{"compound": "FeCo3Ge", "space_group": "Cmcm, orthorhombic", "system": "(001) face, 7.9 Å thick film", "method": "SevenNet-l3i5 (machine-learned potential)", "surface formation energy [J/m^2]": 1.9}
{"compound": "ScAu2Zn", "space_group": "Fm-3m", "system": "(110) surface, 9.2 Å film", "method": "optPBE-vdW", "remark": "doubtful: it includes the strain energy of another functional's geometry", "surface formation energy [J/m^2]": 1.1}
{"compound": "Hg2ZnS3", "space_group": "Cmc2_1, orthorhombic", "system": "(100) face, 6.0 Å thick film", "method": "PBEsol+SOC", "remark": "doubtful: it includes the strain energy of another functional's geometry", "surface formation energy [J/m^2]": 0.3}
{"compound": "Mg3PtAu2", "space_group": "P4/mmm", "system": "(101) surface, 9.1 Å film", "method": "BEEF-vdW", "remark": "doubtful: it includes the strain energy of another functional's geometry", "surface formation energy [J/m^2]": 1.1}
{"compound": "Sc4RhPt2Zn", "space_group": "R-3m", "system": "(10-10) surface, 6.6 Å film", "method": "DFT-LDA", "remark": "doubtful: it includes the strain energy of another functional's geometry", "surface formation energy [J/m^2]": 1.9}
{"compound": "CdSn2Te3", "space_group": "I4/mmm, tetragonal", "system": "(100) face, 8.8 Å thick film", "method": "WC", "remark": "doubtful: it includes the strain energy of another functional's geometry", "surface formation energy [J/m^2]": 0.3}
{"compound": "CaMg2S3", "space_group": "P-3m1", "system": "(11-20) surface, 9.4 Å film", "method": "N12", "surface formation energy [J/m^2]": 0.9}
{"compound": "ordered InGa0.5Al0.5Se3", "space_group": "C2/c, monoclinic", "system": "(110) face, 8.7 Å thick film", "method": "r2SCAN+rVV10", "surface formation energy [J/m^2]": 0.5}